Q: What does PBEsol give for FePCl in Pmn21?
A: The density is 4.711 g/cm³, the mean distance to the nearest neighbour is 2.181 Å, the lattice constant a is 3.253 Å, the lattice constant b is 5.623 Å, the lattice constant c is 4.713 Å and the mean distance from the P site to its 3 nearest neighbours is 2.140 Å.

Task: estimate the PBE result for MgCuO2 in P3m1, no. 156.
Answer: density 4.156 g/cm³, mean distance to the nearest neighbour 1.973 Å, lattice constant a 3.271 Å, lattice constant c 10.33 Å and mean distance from the Cu site to its 4 nearest neighbours 1.985 Å

Q: What does PBEsol give for LiLaZn$_4$Ge$_4$ in P4mm?
A: The density is 6.161 g/cm³, the mean distance to the nearest neighbour is 2.604 Å, the lattice constant a is 4.231 Å, the lattice constant c is 10.51 Å and the mean distance from the Zn site to its first shell of neighbours is 2.536 Å.

Q: What does PBE give for Sn5STe4 in I4/mmm?
A: The density is 6.000 g/cm³, the mean distance to the nearest neighbour is 3.068 Å, the lattice constant a is 4.471 Å, the lattice constant c is 31.46 Å and the mean distance from the Sn site to its 6 nearest neighbours is 3.159 Å.

Task: estimate the PBE result for MoCu$_3$ in P-6m2.
Answer: density 9.066 g/cm³, mean distance to the nearest neighbour 2.592 Å, lattice constant a 2.642 Å, lattice constant c 8.686 Å and mean distance from the Cu site to its 12 nearest neighbours 2.635 Å

Task: estimate the r²SCAN result for Ga4Sb3N in P-43m.
Answer: density 5.798 g/cm³, mean distance to the nearest neighbour 2.293 Å, lattice constant a 5.734 Å and mean distance from the N site to its 4 nearest neighbours 2.083 Å

Task: estimate the PBEsol result for In$_3$PSb$_2$ in I-4m2.
Answer: density 5.465 g/cm³, mean distance to the nearest neighbour 2.703 Å, lattice constant a 4.460 Å, lattice constant c 18.91 Å and mean distance from the In site to its 4 nearest neighbours 2.733 Å

Task: estimate the r²SCAN result for GeSn4C in P3m1.
Answer: density 5.841 g/cm³, mean distance to the nearest neighbour 2.427 Å, lattice constant a 4.175 Å, lattice constant c 10.54 Å and mean distance from the Sn site to its 4 nearest neighbours 2.688 Å